DFT results

r²SCAN predicts that Ba₄Bi₃MgO₁₂ [Im3̄m] has a quadrupole coupling size (Bi) of 294 MHz, a highest NQR line (Bi) of 49.0 MHz and a field gradient Vzz (Mg) of 0.00 ×10²¹ V/m².

r²SCAN predicts that BaPd₂PtGa₄ [R3̄m] has a quadrupole coupling size (Pd) of 19.4 MHz and a highest NQR line (Pd) of 5.82 MHz.

r²SCAN gives ScAu₄In [C2/m] a quadrupole coupling size (In) of 129 MHz and a highest NQR line (In) of 20.1 MHz.

r²SCAN predicts that Y₃NiIn₃Ga₂ [P6̄2m] has a quadrupole coupling size (Ga) of 33.2 MHz and a highest NQR line (Ga) of 16.6 MHz.